Simulation summary

- Co2Pd2Mn (space group R3m): PBEsol calculated band gap 0.00 eV
- AgGaSeTe (space group Cc), +2.4% biaxial strain in the (001) plane, other dimensions held: HSE06@PBE calculated band gap 0.97 eV